Crystal & Space group & Theory & one-shot GW bandgap before subtracting the exciton binding energy [eV] \\
\hline
pyrite-type ZnSe$_{2}$ & - & G0W0@r²SCAN, before the exciton & 1.73 \\
Tl3GeTe3 & P-1 & G0W0@r²SCAN, before the exciton & 1.41 \\